Computed values

Formula & Symmetry & System & Method & Remark & Result \\
\hline
MgYNiCu & F$\bar{4}$3m & (110) face, 6.9 Å thick film & r2SCAN & - & electronic DOS in a window of about ±0.2 eV centered on the Fermi energy 0.675 states/eV per atom \\
Y$_{5}$GaAl$_{4}$ & P4/mmm & (110) face, 5.0 Å thick film & HSE12s & - & electronic DOS in a window of about ±0.2 eV centered on the Fermi energy 0.655 states/eV per atom \\
Y$_{3}$NiGa$_{3}$Sn$_{2}$ & P$\bar{6}$2m & (10$\bar{1}$0) face, 18.7 Å thick film & r2SCAN & - & electronic DOS in a window of about ±0.2 eV centered on the Fermi energy 0.452 states/eV per atom \\
RhPt & P4/nmm & (101) face, 10.2 Å thick film & HSE06 & doubtful & electronic DOS in a window of about ±0.2 eV centered on the Fermi energy 0.964 states/eV per atom \\
AuAg$_{3}$In & R3m & (11$\bar{2}$0) face, 7.4 Å thick film & PBEsol & - & electronic DOS in a window of about ±0.2 eV centered on the Fermi energy 0.274 states/eV per atom \\
Pt$_{3}$Cu$_{4}$ & I4/mmm & (100) face, 5.5 Å thick film & HSE06 & - & electronic DOS in a window of about ±0.2 eV centered on the Fermi energy 0.198 states/eV per atom \\
Zr2Ti2CrN5 & I4/mmm & (110) surface, 6.6 Å film & r2SCAN & - & electronic DOS in a window of about ±0.2 eV centered on the Fermi energy 0.307 states/eV per atom; spin polarization P close to the Fermi level 5.78 %; largest atomic spin magnetic moment 3.088 μ_B \\
Zr$_{2}$RuGa$_{3}$ & P6$_{3}$/mmc & (10$\bar{1}$0) face, 4.5 Å thick film & r2SCAN & - & electronic DOS in a window of about ±0.2 eV centered on the Fermi energy 0.942 states/eV per atom \\
MnNi$_{2}$Al$_{3}$ & - & (110)-oriented slab, ca. 8 Å thick, outermost aluminum exchanged for gallium & r2SCAN & - & electronic DOS in a window of about ±0.2 eV centered on the Fermi energy 0.443 states/eV per atom; spin polarization P close to the Fermi level -6.77 %; largest atomic spin magnetic moment 3.845 μ_B \\
CoNi$_{2}$Al$_{4}$ & R$\bar{3}$m & (0001) face, 12.9 Å thick film & vdW-DF-cx & - & electronic DOS in a window of about ±0.2 eV centered on the Fermi energy 0.196 states/eV per atom \\
YHf$_{5}$N$_{6}$ & C2/m & (010) face, 9.6 Å thick film & r2SCAN+SOC & - & electronic DOS in a window of about ±0.2 eV centered on the Fermi energy 0.423 states/eV per atom \\
V$_{3}$Ru$_{2}$Fe$_{2}$ & R$\bar{3}$m & - & PBEsol & - & electronic DOS in a window of about ±0.2 eV centered on the Fermi energy 1.130 states/eV per atom; spin polarization P close to the Fermi level 5.02 %; modulus of rigidity (Hill average) 89.49 GPa; polycrystalline Young's modulus (Hill) 234.8 GPa; elastic stiffness c11 365.9 GPa; elastic stiffness c12 167.7 GPa \\
Nb$_{2}$MoGe$_{6}$ & C222 & (001) face, 20.1 Å thick film & PBEsol & - & electronic DOS in a window of about ±0.2 eV centered on the Fermi energy 0.529 states/eV per atom \\
GdCd$_{2}$ & P6/mmm & (11$\bar{2}$0) face, 9.8 Å thick film & PBEsol & - & electronic DOS in a window of about ±0.2 eV centered on the Fermi energy 1.140 states/eV per atom; spin polarization P close to the Fermi level -20.33 %; largest atomic spin magnetic moment 7.173 μ_B \\
Nb$_{2}$W$_{2}$Mo$_{3}$ & C2/m & (100) face, 14.9 Å thick film & LDA & - & electronic DOS in a window of about ±0.2 eV centered on the Fermi energy 0.728 states/eV per atom \\
In$_{4}$GaTe$_{3}$Se$_{2}$ & R3m & (010) face, 8.4 Å thick film & mBEEF & - & electronic DOS in a window of about ±0.2 eV centered on the Fermi energy 0.253 states/eV per atom \\
La$_{3}$Ag$_{2}$Al$_{4}$ & - & (001)-oriented slab, about 8 Å thick, orientation given in the ordered crystal's axes, with magnesium in place of the outermost aluminum & GAM & - & electronic DOS in a window of about ±0.2 eV centered on the Fermi energy 1.145 states/eV per atom \\
Sc$_{3}$GaO & P6$_{3}$/mmc & (10$\bar{1}$0) face, 15.8 Å thick film & r2SCAN+rVV10 & - & electronic DOS in a window of about ±0.2 eV centered on the Fermi energy 0.951 states/eV per atom \\
Zr$_{2}$PS$_{2}$ & R$\bar{3}$m & 2D form, 2-layer slab & LDA & - & electronic DOS in a window of about ±0.2 eV centered on the Fermi energy 0.397 states/eV per atom \\
Ta$_{2}$VFe & Fm$\bar{3}$m & - & HISS & - & electronic DOS in a window of about ±0.2 eV centered on the Fermi energy 0.891 states/eV per atom; mean magnitude of the group velocity on the Fermi surface 3.193 10⁵ m/s \\
Sc$_{3}$Ru$_{2}$Ir & P$\bar{3}$m1 & (10$\bar{1}$0) face, 7.8 Å thick film & r2SCAN+SOC & - & electronic DOS in a window of about ±0.2 eV centered on the Fermi energy 0.597 states/eV per atom \\
Y$_{2}$RhAl$_{4}$Ge$_{2}$ & I4/mmm & (100) face, 8.3 Å thick film & N12 & - & electronic DOS in a window of about ±0.2 eV centered on the Fermi energy 0.524 states/eV per atom \\
CaY$_{3}$ & P$\bar{6}$m2 & (11$\bar{2}$0) face, 5.4 Å thick film & PBEsol & - & electronic DOS in a window of about ±0.2 eV centered on the Fermi energy 2.143 states/eV per atom \\
RuRhNi$_{2}$ & I$\bar{4}$m2 & (100) face, 3.6 Å thick film & r2SCAN & - & electronic DOS in a window of about ±0.2 eV centered on the Fermi energy 1.657 states/eV per atom \\
TaSe$_{2}$ & P$\bar{6}$m2 & 2D form, 2-layer slab & rev-vdW-DF2 & - & electronic DOS in a window of about ±0.2 eV centered on the Fermi energy 0.814 states/eV per atom \\
LaPdGeN & P4/nmm & (100) face, 5.9 Å thick film & PBEsol & - & electronic DOS in a window of about ±0.2 eV centered on the Fermi energy 0.420 states/eV per atom \\
CoPdNi & C2/m & (100) face, 21.3 Å thick film & HSE06 & - & electronic DOS in a window of about ±0.2 eV centered on the Fermi energy 0.306 states/eV per atom; spin polarization P close to the Fermi level -30.16 %; largest atomic spin magnetic moment 2.263 μ_B \\
ZrRu2Si2 & - & (100) film, about 8 Å thick (on the ordered crystal's own axes), with Co for the outermost Ru & HSE06 & - & electronic DOS in a window of about ±0.2 eV centered on the Fermi energy 0.336 states/eV per atom \\
Nb$_{2}$Mo$_{2}$CN$_{3}$ & P2/m & (110) face, 10.2 Å thick film & r2SCAN & - & electronic DOS in a window of about ±0.2 eV centered on the Fermi energy 0.493 states/eV per atom \\
Ti$_{2}$RuSi$_{2}$ & - & (100)-oriented slab, about 9 Å thick, orientation given in the ordered crystal's axes, with tantalum in place of the outermost titanium & HISS & - & electronic DOS in a window of about ±0.2 eV centered on the Fermi energy 0.309 states/eV per atom \\
Sc$_{6}$FeZn$_{5}$ & Immm & (001) face, 13.7 Å thick film & r2SCAN & - & electronic DOS in a window of about ±0.2 eV centered on the Fermi energy 0.741 states/eV per atom \\
Ti$_{2}$Nb$_{3}$N$_{5}$ & I4/mmm & (110) face, 4.3 Å thick film & HSE06 & - & electronic DOS in a window of about ±0.2 eV centered on the Fermi energy 0.348 states/eV per atom \\